r²SCAN run on hexagonal ScAlCO (space group P6_3mc, No. 186), uniaxial strain ∥ [1-100]: +0.8% finished: average transverse strain = -0.156 %
HSE run on AgGaTe2 (space group I-42d), -1.5% uniaxial strain along [110] finished: average transverse strain = 0.473 %
r²SCAN run on tetragonal GaAl2PAs2 (space group I-4m2, No. 119), uniaxial strain ∥ [001]: +2% finished: average transverse strain = -0.611 %
HSE run on trigonal Pb2SnS2Te (space group P-3m1, No. 164), uniaxial strain ∥ [0001]: +2.4% finished: average transverse strain = -0.741 %
GGA-PBEsol run on rhombohedral Sc2InGaN4 (space group R3m, No. 160), uniaxial strain ∥ [0001]: +2.4% finished: average transverse strain = -0.423 %
HSE run on trigonal carborundum (SiC) (space group P3m1, No. 156), uniaxial strain ∥ [11-20]: +3% finished: average transverse strain = -0.446 %
r²SCAN run on tetragonal BaAu2O4 (space group I4_1/a, No. 88), uniaxial strain ∥ [001]: +2.4% finished: average transverse strain = -1.015 %
r²SCAN run on hexagonal calcium zinc oxysulfide (CaZnOS) (space group P6_3mc, No. 186), uniaxial strain ∥ [11-20]: +1.5% finished: average transverse strain = -0.466 %
r²SCAN run on BaSnF6 (space group R-3m), +1% uniaxial strain along [11-20] finished: average transverse strain = -0.272 %
r²SCAN run on rhombohedral Cd4S2SeTe (space group R3m, No. 160), uniaxial strain ∥ [1-100]: +0.75% finished: average transverse strain = -0.264 %
r2SCAN+D3(BJ) run on rhombohedral Zn2SiGeSe6 (space group R3, No. 146), uniaxial strain ∥ [0001]: +1.5% finished: average transverse strain = -0.086 %
r²SCAN run on tetragonal Ti2NbSi2 (space group P4/mbm, No. 127), uniaxial strain ∥ [110]: +3% finished: average transverse strain = -0.814 %